When Ti2Mo2C3 (titanium molybdenum carbide) [No. 12] is calculated with r²SCAN, the average volume per atom is 11.3 Å3/atom. We ran r²SCAN on the (130) surface plane of CdSbO2Br [No. 63] (remark: perhaps lowered by a distortion) and found that its surface energy γ is 0.35 J m-2.